{"compound": "orthorhombic Ga3AsSb2", "space_group": "#44", "method": "PBEsol", "a-axis lattice constant [Å]": 4.222, "unit-cell edge length b [Å]": 12.68, "c-axis lattice parameter [Å]": 5.973}
{"compound": "rhombohedral ScBiO3", "space_group": "#161", "method": "HSEsol", "calculated max. energy gap near E_F [eV]": 4.205, "calculated E_LUMO − E_HOMO [eV]": 4.205}
{"compound": "WMoSe3Te", "space_group": "P3m1", "system": "neutral W vacancy, 24-atom cell", "method": "rev-vdW-DF2", "remark": "doubtful", "total magnetic moment per cell [Bohr magnetons]": 0.308, "largest single-site spin moment (m_max) [Bohr magnetons]": 0.046}
{"compound": "hexagonal close-packed K", "system": "(0001) face, 7.8 Å thick film", "method": "PBE", "remark": "doubtful", "average distance from each atom to its closest neighbor [Å]": 4.675, "shortest interatomic contact [Å]": 4.675}